Simulation summary

- free pair of neutral neon and germanium atoms, lowest electronic state found: scalar-relativistic r2SCAN highest occupied molecular orbital (HOMO) energy at r = 1 Å -4.00 eV, highest occupied molecular orbital (HOMO) energy at r = 1.1 Å -3.96 eV, highest occupied molecular orbital (HOMO) energy at r = 1.2 Å -3.97 eV, highest occupied molecular orbital (HOMO) energy at r = 1.3 Å -4.01 eV, highest occupied molecular orbital (HOMO) energy at r = 1.4 Å -4.06 eV, highest occupied molecular orbital (HOMO) energy at r = 1.5 Å -4.11 eV
- the gas-phase dissociative ionization e⁻ + SbS2 → SbS + S⁺ + 2 e⁻: CCSD(T)//ωB97X-D3(BJ) (remark: not checked against measurements) Eth (thermochemical, 0 K) 12.61 eV
- Zr2P [Cmmm]: optB88-vdW//rev-vdW-DF2 (remark: not checked against measurements) E_f (from solid Zr and black phosphorus) -1.11 eV per atom
- Cu2O(100) with 5.6 bridging OH per nm² (a model of copper's native oxide), WCl5 adsorbed, 1.43 nm² cell: HSE06-D3(BJ)//r2SCAN+rVV10 (remark: not checked against measurements; a lower, reacted state exists; an electron probably moves on adsorption; includes a rearrangement of the surface; its electronic state is in doubt) molecular adsorption energy (negative if bound) -2.03 eV